First-principles data

Calculations on RbGdO2 [R-3m, rhombohedral] with r2SCAN yield a density of 6.44 g/cm³, an energy above competing phases of -113 meV/atom and a cohesive energy of 5.47 eV/atom.
With r2SCAN, we obtain for Ru2Ir [Cmcm, orthorhombic] a density of 15.91 g/cm³, an energy above competing phases of 8 meV/atom, a cohesive energy of 6.62 eV/atom and a states at Fermi level of 0.77 per eV per atom.
With r2SCAN, we obtain for Sc6PdTe2 [P-62m, hexagonal] a density of 5.24 g/cm³, a cohesive energy of 4.48 eV/atom and a states at Fermi level of 1.019 per eV per atom.
With r²SCAN+rVV10, we obtain for BeSiSb2 [I-42d, tetragonal] a density of 4.79 g/cm³ and a cohesive energy of 3.53 eV/atom.
With r2SCAN, we obtain for LiVO3 [R-3] a density of 3.64 g/cm³, an energy above competing phases of 7 meV/atom and a cohesive energy of 5.48 eV/atom. Experimentally, LiVO3 (monoclinic, C2/c) has a density of 3.0005 g/cm³.
With r2SCAN, we obtain for BaSn3O4 [P-62c, hexagonal] a density of 5.92 g/cm³, an energy above competing phases of 29 meV/atom and a cohesive energy of 4.72 eV/atom.
Calculations on Fe53Rh [R32, rhombohedral] with r2SCAN yield a density of 7.70 g/cm³, an energy above competing phases of 149 meV/atom, a cohesive energy of 4.54 eV/atom and a states at Fermi level of 0.70 per eV per atom.
Calculations on ThMn12-type TiBe12 with r2SCAN yield a density of 2.33 g/cm³, an energy above competing phases of -2 meV/atom, a cohesive energy of 4.02 eV/atom and a states at Fermi level of 0.22 per eV per atom. Experiment gives it a density of 2.26 g/cm³ (X-ray density).
Calculations on Ag2HgSnTeS3 [Cm, monoclinic] with r²SCAN+rVV10 yield a density of 6.05 g/cm³, an energy above competing phases of 49 meV/atom and a cohesive energy of 3.03 eV/atom.
With r2SCAN, we obtain for spinel HgCr2S4 a density of 5.27 g/cm³, an energy above competing phases of -39 meV/atom and a cohesive energy of 3.60 eV/atom. In the lab, it shows a density of 5.32 g/cm³ (spinel).
With LDA, we obtain for ErRhIn [P-62m, hexagonal] a density of 10.95 g/cm³, an energy above competing phases of 0 meV/atom and a states at Fermi level of 0.60 per eV per atom.
Calculations on ternary skutterudite Rh2Ge3S3 [R-3, rhombohedral] with r2SCAN yield a density of 6.00 g/cm³, an energy above competing phases of -84 meV/atom and a cohesive energy of 4.54 eV/atom. In experiments on RhGe1.5S1.5 (alloy, skutterudite-type), the density is 6.09 g/cm³ (298 K, X-ray diffraction).
Calculations on Ba4MnRe2O12 [R-3m, rhombohedral] with r2SCAN yield a density of 7.31 g/cm³, an energy above competing phases of -25 meV/atom and a cohesive energy of 5.75 eV/atom.
Calculations on Cd3ZnTe4 [I-42m, tetragonal] with r²SCAN+rVV10 yield a density of 5.77 g/cm³, an energy above competing phases of 4 meV/atom and a cohesive energy of 2.48 eV/atom.
With r2SCAN, we obtain for Ca3Os4Si4 [I-43m, cubic] a density of 8.01 g/cm³, an energy above competing phases of 17 meV/atom, a cohesive energy of 5.76 eV/atom and a states at Fermi level of 0.57 per eV per atom.
Calculations on ZrNi4Ge2 [P4_2/mnm, tetragonal] with r2SCAN yield a density of 8.49 g/cm³, an energy above competing phases of 31 meV/atom, a cohesive energy of 5.05 eV/atom and a states at Fermi level of 0.74 per eV per atom.
Calculations on Co7Ni5 [Pmm2, orthorhombic] with r2SCAN yield a density of 9.19 g/cm³, an energy above competing phases of 36 meV/atom, a cohesive energy of 4.68 eV/atom and a states at Fermi level of 0.97 per eV per atom.
Calculations on 1T-HfS2 with r²SCAN+rVV10 yield a density of 6.00 g/cm³ and a cohesive energy of 6.09 eV/atom. Measurements on HfS2 (P-3m1) find a density of 6.03 g/cm³.
Calculations on K2Nb3F9 [C2/m, monoclinic] with r²SCAN+rVV10 yield a density of 4.06 g/cm³, an energy above competing phases of 1 meV/atom and a cohesive energy of 5.17 eV/atom.
With r²SCAN+rVV10, we obtain for Li9AgCd2 [P-1, triclinic] a density of 3.07 g/cm³, an energy above competing phases of 8 meV/atom, a cohesive energy of 1.83 eV/atom and a states at Fermi level of 0.33 per eV per atom.
With r²SCAN+rVV10, we obtain for FeRh2Se4 [C2/m, monoclinic] a density of 7.31 g/cm³, an energy above competing phases of 41 meV/atom, a cohesive energy of 4.35 eV/atom and a states at Fermi level of 0.05 per eV per atom.
Calculations on TiV2 [I4/mmm, tetragonal] with r2SCAN yield a density of 5.38 g/cm³, an energy above competing phases of -17 meV/atom, a cohesive energy of 4.69 eV/atom and a states at Fermi level of 1.02 per eV per atom.
With r²SCAN+rVV10, we obtain for TlAgTe [Pnma, orthorhombic] a density of 8.79 g/cm³, an energy above competing phases of -11 meV/atom and a cohesive energy of 2.92 eV/atom.
Calculations on Mg23Zn8FeTe32 [P-42m, tetragonal] with r²SCAN+rVV10 yield a density of 4.25 g/cm³, an energy above competing phases of 23 meV/atom and a cohesive energy of 3.05 eV/atom.
Calculations on SnO2 [P3_221, trigonal] with r2SCAN yield a density of 4.98 g/cm³, an energy above competing phases of 421 meV/atom and a cohesive energy of 4.43 eV/atom. As measured, SnO2 (P42/mnm) has a cohesive energy of 1381.1 kJ/mol, or 4.7714 eV per atom (standard enthalpy of atomisation at 298 K). As measured, SnO2 (cassiterite, P42/mnm) has a density of 6.993 g/cm³.
With r2SCAN, we obtain for NaSrBr3 [R-3, rhombohedral] a density of 3.41 g/cm³, an energy above competing phases of 27 meV/atom and a cohesive energy of 3.52 eV/atom.
With PBEsol, we obtain for Sc3Se2S2 [C2/m, monoclinic] a density of 4.16 g/cm³, an energy above competing phases of 0 meV/atom and a states at Fermi level of 0.28 per eV per atom.
Calculations on VPd [P4/mmm, tetragonal] with PBEsol yield a density of 9.60 g/cm³, an energy above competing phases of 32 meV/atom and a states at Fermi level of 0.91 per eV per atom.
With r²SCAN+rVV10, we obtain for tiemannite (HgSe) a density of 8.00 g/cm³, a cohesive energy of 1.93 eV/atom and a states at Fermi level of 0.008 per eV per atom. In experiments on it, the density is 8.26 g/cm³ (cubic) and the cohesive energy is 344 kJ/mol (heats of formation).
Calculations on Co2RuSn2 [Pmma, orthorhombic] with r2SCAN yield a density of 9.58 g/cm³, an energy above competing phases of 220 meV/atom, a cohesive energy of 4.30 eV/atom and a states at Fermi level of 0.69 per eV per atom.
Calculations on ErTiO3Cl [C2/m] with r2SCAN yield a density of 5.66 g/cm³ and an energy above competing phases of -17 meV/atom.
With r2SCAN, we obtain for GdCd5 [Cmmm, orthorhombic] a density of 8.63 g/cm³, an energy above competing phases of 33 meV/atom, a cohesive energy of 1.76 eV/atom and a states at Fermi level of 0.39 per eV per atom.